DFT results

## bare Ru(0001) surface, N atom (bonded to C and Mo, and to Ru of the surface) of intact adsorbed Mo(NtBu)2(NMe2)2, surface concentration Γ = 0.63 nm⁻²
r²SCAN+rVV10 results
remark: partly dissociated, with a bond stretched by over 18%
length of the N–C bond: 1.47 Å
length of the N–Mo bond: 1.91 Å
N–Ru(surf) bond length: 2.02 Å
perpendicular height above the outermost heavy atom of the adsorbate-free substrate: 2.1 Å

## hydroxylated monoclinic HfO2(-111) surface (2.3 terminal OH/nm², 2.3 bridging OH/nm²), N atom (in C9H23HfN3; bonded to 2 C and Hf, and to Hf of the surface; one of 2 alike) of the adsorbed product of the step O-Hf(NEtMe)3* + O → O-Hf(NEtMe)2(NMeCHMe)* + OH (earlier: Hf(NEtMe)4 binds at O-H and loses NEtMe as HNEtMe), surface concentration Γ = 0.76 nm⁻²
r²SCAN+rVV10 results
remark: the product may have lower forms
length of the N–C bond: 1.48 Å
length of the N–Hf bond: 2.17 Å
N–Hf(surf) bond length: 2.37 Å
perpendicular height above the outermost heavy atom of the adsorbate-free substrate: 0.6 Å

## clean C54-TiSi2(001), N atom (bonded to 2 C and Zr) of intact adsorbed Zr(NMe2)4, surface concentration Γ = 0.64 nm⁻²
r²SCAN+rVV10 results
remark: the thin slab distorts; the surface is metastable, as it has a lower form; a bond of the surface opens
length of the N–C bond: 1.45 Å
length of the N–Zr bond: 2.11 Å
perpendicular height above the outermost heavy atom of the adsorbate-free substrate: 4.5 Å

## hydroxylated m-ZrO2(-111) at a bridging OH coverage of 4.5 nm⁻², N atom (bonded to C and N, and to Zr of the surface) of intact adsorbed 1,2,4-triazole, surface concentration Γ = 0.75 nm⁻²
r²SCAN+rVV10 results
length of the N–C bond: 1.33 Å
d(N–N): 1.35 Å
N–Zr(surf) bond length: 2.42 Å
perpendicular height above the outermost heavy atom of the adsorbate-free substrate: 0.8 Å

## hydroxylated wurtzite ZnO(0001), with 5.6 bridging OH per nm², N atom (in C4H12InN2; bonded to 2 C and In) of the adsorbed product of the step O-H* + In(NMe2)3 → O-In(NMe2)2* + HNMe2, coverage 0.92 per nm²
r²SCAN+rVV10 results
remark: the slab has an unscreened polarization field; the product may have lower forms
length of the N–C bond: 1.44 Å
length of the N–In bond: 2.06 Å
perpendicular height above the outermost heavy atom of the adsorbate-free substrate: 3.6 Å